DFT results

1. TiNi3-type Pd₃Th in P6₃/mmc, hexagonal, neutral H interstitial, 32-atom supercell, Pd-rich conditions: DFT-PBEsol formation energy 0.13 eV
2. Li₂NbO₆Sb in R3, rhombohedral, neutral Li self-interstitial, 40-atom supercell, elemental reference states: DFT-PBE formation energy -0.95 eV